Calculated properties

[r2SCAN on HSE06 geometries] monoclinic ZrO₂ (space group P2₁/c, monoclinic), complex formed by a magnesium atom occupying a zirconium lattice site and a chlorine atom occupying an oxygen lattice site, charge -2, spin 1/2, on the O site with 3 Zr at a mean 2.09 Å, about C1 symmetry, nucleus: Zr with 6 O at 2.12 to 2.29 Å and 1 Cl at 2.48 Å, with the most spin (remark: not checked against measurements): quadrupole coupling eQVzz/h of ⁹¹Zr = -16.0 MHz